Crystal & Symmetry & Case & Theory & Result \\
\hline
Ru2AuGa4 & I4/mmm, #139 & - & r²SCAN & density 10.23 g/cm³; mean distance to the nearest neighbour 2.615 Å; lattice constant a 6.058 Å; lattice constant c 6.000 Å; mean distance from the Au site to its 8 nearest neighbours 2.615 Å \\
Li2NaTaS4 & P-42m, #111 & (001) plane strained biaxially by +3% & PBEsol0 & theoretical smallest direct gap 5.036 eV \\
CaLaRu2Sn2 & P4mm, #99 & (001) plane strained biaxially by +1.5% & PBEsol+DMFT & largest lasting moment of a d shell in the paramagnet 0.050 μB; largest instantaneous moment of a d shell 1.457 μB; mass enhancement of the quasiparticles 1.079 \\
ZrGaZn2 & I4/mmm & on the lattice of ZrGaAl2 & LDA+SOC & density of states within about 0.2 eV of the Fermi level 0.751 states/eV per atom; mean Fermi velocity 4.467 10⁵ m/s \\
HfSn3O8 & P2, #3 & - & r²SCAN & mean distance from Sn to its 6 nearest neighbours 2.072 Å; mean distance from Hf to its 6 nearest neighbours 2.091 Å \\
ScNi5 & F-43m, #216 & - & r²SCAN & energy of formation -0.22 eV per atom \\
SrGeSn2O6 & Imm2 & - & SevenNet-0+D3(BJ) (machine-learned potential) & lowest optical phonon at the zone centre (negative if imaginary) 63.42 cm⁻¹ \\
AlHfTaO6 & P42nm & - & TM & mean electron mass 1.01 electron masses \\